Compound & Space group & Case & Functional & Remark & Result \\
\hline
ZnGaInO4 & P2/m & Zn-on-Ga antisite complexed with a Ga vacancy, ordered cation arrangement, net magnetization 1 μB (q = -1), 0 μB (q = -2) & r2SCAN meta-GGA & one charge is never the lowest (negative U); the spin is unsure; the pair isn't bound at some charges; one vibration describes it poorly; from an extrapolated curve; such barriers missed their lab check, and real ones can be far lower & nonradiative electron capture barrier in the Marcus approximation, charge state -1 before capture 0.09 eV; ΔEb for hole capture, q = -2 (classical, from potential energy curves along the configuration coordinate) 0.04 eV; Marcus barrier height for hole trapping at the defect with charge -2 0.00 eV \\
4H-SiC & P6_3mc & P substituting for C complexed with a C vacancy, hk configuration on C sites, total magnetic moment 0 μ_B for q = +1 and 1 μ_B for q = 0 & HSE06 hybrid DFT & one charge is never the lowest (negative U); such barriers missed their lab check, and real ones can be far lower & nonradiative electron capture barrier in the Marcus approximation, charge state +1 before capture 0.03 eV; Marcus barrier height for hole trapping at the defect with charge 0 1.25 eV \\
cubic In2O3 & - & Mg substituting for In complexed with an In vacancy, 6-fold O-coordinated In site (mean distance 2.18 Å) and 6-fold O-coordinated In site (mean distance 2.19 Å), total magnetic moment 0 μB for q = -2 and 1 μB for q = -3, metastable configuration for q = -2 & HSE06 hybrid DFT & one charge is never the lowest (negative U); a lower electronic state was found; the pair isn't bound at some charges; one vibration describes it poorly; from an extrapolated curve; such barriers missed their lab check, and real ones can be far lower & nonradiative electron capture barrier in the Marcus approximation, charge state -2 before capture 0.67 eV \\
β-Si3N4 & - & Ti substituting for Si complexed with H in an interstitial position, total magnetic moment 0 μB for q = +1 and 1 μB for q = 0, metastable configuration at q = 0 & HISS & such barriers missed their lab check, and real ones can be far lower & nonradiative electron capture barrier in the Marcus approximation, charge state +1 before capture 2.27 eV; ΔEb for hole capture, q = 0 (classical, from potential energy curves along the configuration coordinate) 1.26 eV; Marcus barrier height for hole trapping at the defect with charge 0 1.15 eV \\
zincblende SiGe & - & Sb substituting for Si complexed with a Si vacancy, atomically ordered alloy, net magnetization 0 μB/cell (q = +1), 1 μB/cell (q = 0) & r2SCAN meta-GGA & the same atoms are lower as another defect; the spin is unsure; such barriers missed their lab check, and real ones can be far lower & nonradiative electron capture barrier in the Marcus approximation, charge state +1 before capture 2.29 eV; Marcus barrier height for hole trapping at the defect with charge 0 0.02 eV \\
monoclinic ZrO2 & - & Fe substituting for Zr, spin state with total moment 5 μB for defect charge +1 and 4 μB for defect charge 0 & HISS & the spin is unsure; a lower electronic state was found; such barriers missed their lab check, and real ones can be far lower & nonradiative electron capture barrier in the Marcus approximation, charge state +1 before capture 1.94 eV \\
rutile TiO2 & P4_2/mnm & Tc substituting for Ti, spin state with total moment 3 μB for defect charge 0 and 2 μB for defect charge -1 & r2SCAN meta-GGA & one charge would lose its carrier to a band; depends on the cell's size; the host also self-traps holes; from an extrapolated curve; such barriers missed their lab check, and real ones can be far lower & Marcus barrier height for hole trapping at the defect with charge -1 0.88 eV \\
corundum (Al2O3) & - & Mg substituting for Al complexed with H in an interstitial position, total magnetic moment 0 μB for q = 0 and 1 μB for q = -1, metastable configuration at q = 0 & DD-r2SCAN & one charge is never the lowest (negative U); other motions may carry the capture; one vibration describes it poorly; from an extrapolated curve; such barriers missed their lab check, and real ones can be far lower & Marcus barrier height for hole trapping at the defect with charge -1 0.41 eV \\
beta-Ga2O3 & - & Mo substituting for Ga, Ga site type: 6 × O at mean 2.00 Å, spin polarization 2 μB at q = +1 and 3 μB at q = 0 & HSE06 hybrid DFT & such barriers missed their lab check, and real ones can be far lower & nonradiative electron capture barrier in the Marcus approximation, charge state +1 before capture 0.00 eV \\
zincblende GaAs & - & Zn substituting for Ga complexed with an As vacancy, spin state with total moment 0 μB for defect charge +2 and 1 μB for defect charge +1 & HISS & one charge is never the lowest (negative U); other motions may carry the capture; such barriers missed their lab check, and real ones can be far lower & nonradiative electron capture barrier in the Marcus approximation, charge state +2 before capture 0.13 eV \\
diamond (C) & - & lattice vacancy complexed with a lattice vacancy, spin state with total moment 1 μB for defect charge +1 and 2 μB for defect charge 0 & HSE06 hybrid DFT & the spin is unsure; such barriers missed their lab check, and real ones can be far lower & Marcus barrier height for hole trapping at the defect with charge 0 1.81 eV \\
monoclinic HfO2 & - & Sc substituting for Hf complexed with Cu in an interstitial position, spin state with total moment 1 μB for defect charge +1 and 0 μB for defect charge 0 & HSE06 hybrid DFT & the host also self-traps holes; such barriers missed their lab check, and real ones can be far lower & Marcus barrier height for hole trapping at the defect with charge 0 0.27 eV \\